{"formula": "F6 Ge1 K2 Mn1", "sg": "R3̄", "case": "two-up, one-down spin sequence", "xc": "AM05", "net moment [μB/atom]": 0.17}
{"formula": "Ba4 O8 Ru1 Ti1", "sg": "Cmmm", "xc": "rSCAN", "net moment [μB/atom]": 0.14}
{"formula": "Co3 Rh1 Ti4", "sg": "P4/mmm", "case": "lattice parameters set to Sc₄RhCo₃ values", "xc": "WC", "net moment [μB/atom]": 0.41}
{"formula": "Mn1 S3 Se3 Ti2", "sg": "Cm", "xc": "rVV10", "net moment [μB/atom]": 0.32}
{"formula": "Mn1 Pd4 Sc5", "sg": "P4/mmm", "xc": "MS0", "net moment [μB/atom]": 0.35}
{"formula": "MnFeCo4Ga2", "sg": "R3m", "case": "+2.4% biaxial strain in the (11-20) plane", "xc": "GGA-PBEsol", "net moment [μB/atom]": 1.15}
{"formula": "Pb2ZnReO6", "sg": "I4/m", "xc": "r²SCAN", "net moment [μB/atom]": 0.10}
{"formula": "L12 PuAl₃", "case": "(001) biaxial strain, ε = +3%", "xc": "rVV10", "net moment [μB/atom]": 0.00}
{"formula": "Br4 Cl2 Ir1 Rb2", "sg": "I4/mmm", "xc": "MS-PBEl", "net moment [μB/atom]": 0.11}
{"formula": "Fe3 Ni1", "sg": "P2/m", "case": "[100] axis strained uniaxially by +1%", "xc": "LDA (VWN)", "net moment [μB/atom]": 1.97}
{"formula": "Cr1 H6 Na3", "sg": "C2/m", "xc": "B3LYP", "net moment [μB/atom]": 0.30}
{"formula": "Mn2Ga2Si", "sg": "P-3m1", "case": "spins ferromagnetic", "xc": "r²SCAN", "net moment [μB/atom]": 0.90}
{"formula": "Br1 Ni1 O1", "sg": "Pmmn", "case": "lattice parameters set to TiOBr values", "xc": "BEEF-vdW", "net moment [μB/atom]": 0.29}
{"formula": "Mn1 Ni12 Pd3", "sg": "P4/mmm", "xc": "r2SCAN+rVV10", "net moment [μB/atom]": 0.85}
{"formula": "Cu2Sb-type MnAlGe", "sg": "P4/nmm", "case": "[100] axis strained uniaxially by -1%", "xc": "HSE06", "net moment [μB/atom]": 1.18, "measured": "unstrained MnAlGe (Cu2Sb type, P4/nmm): saturation moment per atom = 0.567 μB (spontaneous moment)"}
{"formula": "Ag3 Cr1 Te4", "sg": "P4̄2m", "xc": "GGA-PBEsol", "net moment [μB/atom]": 0.17}